Computed values

HSE06 hybrid DFT run on an interstitial O2 molecule in amorphous In-Zn oxide (In:Zn = 5:1), at a site beside a void where it rests at charge 0 as a triplet O2 molecule, with O bonded to no metal, and O bonded to no metal (remark: a learned potential made the glass; not checked against measurements, and a related check on crystals missed; one site in one model; includes a lasting rearrangement of the glass) finished: transition level (2−/0) below E_c = -0.06 eV, double acceptor level (2−/1−) below E_c = -0.16 eV
LAK on r2SCAN geometries run on a-InGaZnO (In:Ga:Zn = 5:1:6), Zn atom (neighbours O at 1.90, 1.93 and 1.93 Å; H at 1.71 Å; nearest metal In at 2.95 Å; 1.71 Å from the defect) at an O vacancy holding one H (charge -1; as H on metal; the missing O was bonded to 2 In and 2 Zn; nearest metals Zn at 1.9 Å, In at 2.1 Å, In at 2.1 Å, Zn at 2.5 Å and In at 3.2 Å) (remark: such values missed their lab check; a learned potential made the glass; it may ionize in a larger cell; metals trap two of the electrons, and in HSE06 such forms are almost never as stable as charge +1) finished: electric quadrupole interaction constant C_Q(⁶⁷Zn) = 19.5 MHz, quadrupole asymmetry parameter η = 0.71
a collision-limit estimate on PBE0-D3(BJ) run on the gas-phase reaction HfCp2(NMe2)2 → HfCp2(NMe2) + NMe2 (remark: not checked against measurements) finished: log10 of the upper-bound first-order rate constant (s⁻¹) in the high-pressure limit at 200 °C = -12.1, log10 of the upper-bound first-order rate constant (s⁻¹) in the high-pressure limit at 300 °C = -6.5, log10 of the upper-bound first-order rate constant (s⁻¹) in the high-pressure limit at 400 °C = -2.6
CCSD(T)//ωB97X-D3(BJ) run on gas-phase electron-impact dissociative ionization CH2OH + e⁻ → H⁺ + HOCH + 2e⁻, parent molecule: hydroxymethyl radical (remark: not checked against measurements) finished: 0 K thermochemical threshold energy = 17.06 eV
r2SCAN meta-GGA run on tetragonal (P42/nmc) ZrO2 with Zn on 9.38% of the cation sites and compensating vacancies on 4.69% of the O sites, stress-free, one quasi-random Zr29Zn3O61 cell (remark: the same calculation in r2SCAN+rVV10 missed its lab check; the tetragonal cell is distorted, and is tetragonal only on average) finished: energy relative to the polar orthorhombic Pca2_1 phase = -49.0 meV per formula unit
ωB97M(2) with measured sublimation enthalpies run on reaction Ru(C6H6)(chd)(g) + 31 O3(g) → Ru(s) + 12 CO2(g) + 31 O2(g) + 7 H2O(g), chd: 1,3-cyclohexadiene (remark: the same calculation in ωB97M-V missed its lab check) finished: reaction enthalpy ΔH at T = 298 K = -124.97 eV
ωB97M-V//PBE0-D3(BJ) run on the gas-phase reaction Ti(SiH3)(OMe)3 → Ti(SiH3)(OMe)2 + OMe (remark: not checked against measurements; unsure, as CCSD(T) disagrees) finished: bond-breaking enthalpy at 298 K = 406.5 kJ/mol, ΔG (298 K, 1 bar) = 351 kJ/mol, ΔG (500 K, 1 bar) = 311 kJ/mol, ΔG (700 K, 1 bar) = 270 kJ/mol
PBEsol (partly with r2SCAN force constants) + T-matrix and Boltzmann transport run on zinc-blende gallium(III) arsenide in F-43m, #216, substitutional Na on the Ga site, charge -2, no free-carrier scattering, 1e20 defects/cm³ (remark: the same calculation in r2SCAN missed its lab check on dopants that give free carriers; rough, as an atom is too loosely held to be harmonic) finished: mean phonon-defect scattering rate τ⁻¹ at 0.5 THz from the mass perturbation V_M alone = 0.0060 ns⁻¹, mean phonon-defect scattering rate τ⁻¹ at 1 THz from the mass perturbation V_M alone = 0.11 ns⁻¹, mean phonon-defect scattering rate τ⁻¹ at 1.5 THz from the mass perturbation V_M alone = 0.83 ns⁻¹, mean phonon-defect scattering rate τ⁻¹ at 2 THz from the mass perturbation V_M alone = 5.0 ns⁻¹, mean phonon-defect scattering rate τ⁻¹ at 3 THz from the mass perturbation V_M alone = 29 ns⁻¹, mean phonon-defect scattering rate τ⁻¹ at 4 THz from the mass perturbation V_M alone = 4.9 ns⁻¹
transition-state theory on r2SCAN+rVV10 run on Si0.5Ge0.5(100) surface with OH on the Si atom and H on the Ge atom of every dimer, on alternating sides of the dimer row, etch step (*Ge)2(*GeH)Si(OH) + HF(g) → (*Ge)2(*GeH)SiF + H2O(g) (HF replacing OH), at the Si that starts bonded to O at 1.66, Ge at 2.39, Ge at 2.39 and Ge at 2.46 Å, whose 1.66 Å bond breaks, 1.22 nm² cell (remark: this method missed its lab check on barriers; one random arrangement of the alloy) finished: log base 10 of the number of barrier crossings per second per open site from the gas at 250 °C and 1 Torr = -2.3, log base 10 of the number of barrier crossings per second per open site from the gas at 600 °C and 1 Torr = -0.5, log₁₀ of the surface reaction rate constant k (s⁻¹) from the adsorbed state at 25 °C = -6.5, log₁₀ of the surface reaction rate constant k (s⁻¹) from the adsorbed state at 250 °C = 1.5, log₁₀ of the surface reaction rate constant k (s⁻¹) from the adsorbed state at 600 °C = 5.8
r2SCAN meta-GGA run on Ta (tantalum metal) in Im-3m, #229, Ni on Ta's site at the top of the slip by 1/2[1-11] on (110) finished: QTAIM charge of Ni in the site adjacent to the fault plane = -1.01 e, d_NN(Ni), site closest to fault plane = 2.67 Å, Bader charge of Ni far from the fault = -0.94 e, shortest bond length of Ni in the bulk-like region away from the fault = 2.818 Å, defect relaxation volume away from the fault, in the bulk-like region = -7.2 Å3
r2SCAN meta-GGA run on a-InGaZnO (In:Ga:Zn = 1:1:2), Zn atom (neighbours O at 1.87, 1.90 and 1.96 Å; nearest metal In at 2.80 Å; 2.21 Å from the defect) at an O vacancy holding one H (charge 0; as H on metal; the missing O was bonded to 2 Ga and 1 Zn; nearest metals In at 1.9 Å, Zn at 2.2 Å, Ga at 2.7 Å, In at 3.0 Å and Ga at 3.1 Å) (remark: not checked against measurements; a learned potential made the glass; it may ionize in a larger cell; the isotropic part lacks core polarization; this form is never the stable one in HSE06) finished: Fermi contact term a_iso for ⁶⁷Zn = 54.4 MHz, principal value of A(⁶⁷Zn) with the smallest magnitude = 48.6 MHz, principal ⁶⁷Zn hyperfine coupling constant of intermediate magnitude = 50.3 MHz, principal ⁶⁷Zn hyperfine coupling constant of largest magnitude = 64.2 MHz
ωB97M-V/SMD//B3LYP-D4 with no outer waters run on aqueous conversion of [Fe(C2H8N2)(H2O)4]²⁺ (octahedral, quintet, ligand bound by 2 amine N) to [Fe(C2H8N2)(H2O)5]²⁺ (octahedral, quintet, ligand bound by 1 amine N), balanced by liquid water; ligand, in any protonation state: ethylenediamine (remark: not checked against measurements) finished: standard-state Gibbs free energy change (25 °C) = 36.5 kJ/mol
LAK on r2SCAN geometries run on amorphous In-Ga-Zn oxide (In:Ga:Zn = 3:1:2), O atom (bonded to 3 In and 1 Zn; 3.76 Å from the defect) at an O vacancy holding two H (charge +2; as one H on metal and a hydroxyl; the missing O was bonded to 2 In and 1 Ga; nearest metals In at 2.1 Å, In at 2.4 Å, Ga at 2.4 Å, Ga at 3.2 Å and Zn at 3.5 Å) (remark: such values missed their lab check; a learned potential made the glass) finished: ¹⁷O C_Q = -1.44 MHz
rev-vdW-DF2//r2SCAN+rVV10 run on amorphous Al2O3 with 7.2×10¹⁴ OH/cm², reaction PH3 → PH2* + H* (with the H going to the surface's O), 1.11 nm² cell (remark: not checked against measurements; one patch of a glass that a learned potential made; other bonds change too; the slab has a lower form) finished: energy of the adsorbed products relative to the separated reactants = 0.12 eV
PBEsol (partly with r2SCAN force constants) + T-matrix and Boltzmann transport run on bromellite (beryllia), substitutional B on the Be site, charge -1, B relaxed off the site, no free-carrier scattering, 1e20 defects/cm³ (remark: the same calculation in r2SCAN missed its lab check on dopants that give free carriers; the defect's scattering is probably a little low) finished: mode-averaged phonon-defect scattering rate at 3 THz with only the interatomic force constants (IFCs) perturbed = 4.8 ns⁻¹, mode-averaged phonon-defect scattering rate at 4 THz with only the interatomic force constants (IFCs) perturbed = 25 ns⁻¹, mode-averaged phonon-defect scattering rate at 6 THz with only the interatomic force constants (IFCs) perturbed = 160 ns⁻¹, mode-averaged phonon-defect scattering rate at 8 THz with only the interatomic force constants (IFCs) perturbed = 130 ns⁻¹, mode-averaged phonon-defect scattering rate at 12 THz with only the interatomic force constants (IFCs) perturbed = 160 ns⁻¹, mode-averaged phonon-defect scattering rate at 16 THz with only the interatomic force constants (IFCs) perturbed = 160 ns⁻¹
DD-PBE0 on HSE06 geometries run on β-Si3N4 in P63/m, O on N's site, charge -2, spin 1/2, on the N site with 3 Si at a mean 1.74 Å, about C1 symmetry, nucleus: Si with 1 O at 1.68 Å and 3 N at 1.79 to 1.83 Å, 2.92 Å from the atom with the most spin (remark: this charge is never the stable one) finished: N↑ − N↓ in the atom's Voronoi cell = 0.172 electrons
r2SCAN on PBEsol geometries run on HfN (hafnium mononitride) in Fm-3m, #225, randomly placed H atoms on N sites, 12.0 per 100 lattice sites, or 24% of the N sites finished: density of states at the Fermi level = 0.28 states/(eV atom)
r2SCAN meta-GGA run on the asymmetric 77° grain boundary (-7 1 5)/(0 1 -2) in C54 TiSi2, with a the shortest axis and c the longest finished: interfacial excess volume per unit area = 0.21 Å, minimum Si-Si distance = 2.27 Å, nearest-neighbor Si-Ti distance (shortest) = 2.42 Å, minimum Ti-Ti distance = 2.88 Å
r2SCAN+rVV10 run on cluster of 2 Sn atoms on the bare MgO(100) surface, lowest flat-lying form finished: d_min(Sn-Sn) in the cluster = 2.78 Å, nearest-neighbour distance to surface O = 2.28 Å, net Bader charge of the cluster = -0.20 e, μ_spin(cluster), Hirshfeld = 0.0 μ_B, E_adh (vs. isolated cluster at its as-adsorbed geometry, positive if bound) = 2.14 eV
rev-vdW-DF2 run on dissociation of adsorbed AlH(CH3)Cl into adsorbed AlHCl and CH3 on the Al-terminated Al3Ti(110) surface (remark: this method missed its lab check; the saddle is mainly another motion than the bond's breaking) finished: activation energy from the adsorbed reactant = 0.56 eV, apparent activation energy relative to the gas-phase reactant = -1.22 eV
ωB97X-D3(BJ) run on gaseous Ta(SiCl3)Cl4, name: tetrachloro(trichlorosilyl)tantalum finished: Hirshfeld charge on Ta = 0.47 e, Hirshfeld charge on the trichlorosilyl ligand = -0.02 e, lowest partial atomic charge (Hirshfeld) on a lone chlorine attached to the central tantalum = -0.13 e, max. Hirshfeld charge per terminal Cl on central Ta = -0.08 e
HSE06 hybrid DFT run on wurtzite GaN in P63mc, interstitial N, charge 0, spin 1/2, about Cs symmetry, nucleus: Ga with 4 N at 1.89 to 1.94 Å, 2.63 Å from the atom with the most spin, mean of 2 alike (remark: the isotropic part lacks core polarization) finished: gallium-69 contact hyperfine constant = 200 MHz, Ga-69 dipolar hyperfine constant A_dip (A∥ = A_iso + 2A_dip) = 21.9 MHz
r2SCAN-D4/SMD//B3LYP-D4 run on aqueous Ge-Si oxidation by CH3CO3H (SiGe cluster model: Ge(OH)3-SiH3), 3 further explicit waters, etchant at 1 mol/L, multistep oxidation (remark: this method missed its lab check) finished: Gibbs energy of the fourth transition state relative to the separated reactants (Ge-O forms, O-O breaks and H transfer, 25 °C) = 5.3 kJ/mol, ΔG_PC relative to isolated reactants (T = 25 °C) = -423.8 kJ/mol
r2SCAN meta-GGA run on a-InGaZnO (In:Ga:Zn = 3:1:1), O atom (bonded to 3 In and 1 Zn; 3.67 Å from the defect) at an O vacancy holding one H (charge +1; as H on metal; the missing O was bonded to 2 In and 2 Zn; nearest metals Zn at 2.0 Å, In at 2.1 Å, In at 2.4 Å, Zn at 2.6 Å and Zn at 3.1 Å) (remark: not checked against measurements; a learned potential made the glass; without the cell's charged background, about 0.2 eV higher per unit of positive charge; with the core hole its sign may differ) finished: initial-state O 1s core-level binding energy shift relative to the O average in the defect-free film = -0.16 eV, O 1s binding energy shift in the initial-state approximation, relative to the same atom without the defect = 0.16 eV